formula  space group  case  functional  remark  result
Σ13 (320)[001] symmetric tilt grain boundary in diamond-cubic Si  -  -  HSE06  not checked against measurements  ideal work of separation 2.68 J/m²
4H-SiC  P63mc  interstitial Ti, in its lowest form at each charge  DD-r2SCAN  not checked against measurements  relaxation volume in charge state +1 with the Fermi level at the valence band maximum 12.4 Å³; relaxation volume ΔV_rel of the +1 charge state, Fermi energy at the conduction band edge 12.9 Å³; slope of defect formation energy vs. (001) biaxial tensile strain, charge state +1, Fermi level at VBM -458 meV/%; first derivative of the defect formation energy with respect to tensile strain, [100] uniaxial stress, q = +1, Fermi level pinned at the top of the valence band -183 meV/%
amorphous In₂O₃  -  O atom (bonded to 4 In; 2.58 Å from the defect) at an O vacancy holding two H (charge 0; as two H on metals; the missing O was bonded to 4 In; nearest metals In at 2.0 Å, In at 2.2 Å, In at 2.3 Å, In at 2.6 Å and In at 3.7 Å)  r²SCAN  not checked against measurements; a learned potential made the glass; with the core hole its sign may differ  initial-state O 1s core-level shift (CLS) from the mean O binding energy in the defect-free film -0.05 eV; defect-induced initial-state shift in the O 1s binding energy of the same atom -0.05 eV
HfO₂ in the polar orthorhombic Pca2_1 structure with La replacing 12.5% and Ce replacing 6.25% of the cations, charge-balanced by vacancies on 3.12% of the O sites  -  fully relaxed, one Hf₂₆La₄Ce₂O₆₂ SQS, lowest unconstrained polarization switching pathway found for 32 f.u.  r2SCAN+rVV10  not checked against measurements; the polar phase is strongly distorted  ferroelectric switching barrier 20.8 meV per formula unit